{"formula": "WReO6", "sg": "Fm-3m, cubic", "xc": "r²SCAN", "shear modulus [GPa]": 138, "Young's modulus [GPa]": 352}
{"formula": "Sc3O", "sg": "P6322, hexagonal", "xc": "r²SCAN", "shear modulus [GPa]": 53, "Young's modulus [GPa]": 133}
{"formula": "Zr2Re3Os", "sg": "R-3, rhombohedral", "xc": "r²SCAN", "shear modulus [GPa]": 63, "Young's modulus [GPa]": 176}
{"formula": "Fe4BSb2", "sg": "I4/mcm, tetragonal", "xc": "r²SCAN", "shear modulus [GPa]": 28, "Young's modulus [GPa]": 75}
{"formula": "SrTaOF5", "sg": "Pmmn, orthorhombic", "xc": "r²SCAN", "shear modulus [GPa]": 34, "Young's modulus [GPa]": 87}
{"formula": "Ho3BiS6", "sg": "Ia-3, cubic", "xc": "r²SCAN", "shear modulus [GPa]": 27, "Young's modulus [GPa]": 71}
{"formula": "Li3RuIr6", "sg": "P-6m2, hexagonal", "xc": "r²SCAN+rVV10", "shear modulus [GPa]": 101, "Young's modulus [GPa]": 256}
{"formula": "Li2Mo3Se4", "sg": "P1, triclinic", "xc": "r²SCAN", "shear modulus [GPa]": 26, "Young's modulus [GPa]": 68}
{"formula": "Ta5Sb4", "sg": "I4/m", "xc": "r²SCAN", "shear modulus [GPa]": 59, "Young's modulus [GPa]": 149}
{"formula": "RbLa7Sb4Te4", "sg": "R-3m", "xc": "r²SCAN+rVV10", "shear modulus [GPa]": 26, "Young's modulus [GPa]": 66}
{"formula": "Sc6GeSe5", "sg": "C2/m", "xc": "r²SCAN", "shear modulus [GPa]": 51, "Young's modulus [GPa]": 126}
{"formula": "Y2Sc3RuSn2", "sg": "P4/mmm", "xc": "r²SCAN", "shear modulus [GPa]": 46, "Young's modulus [GPa]": 114}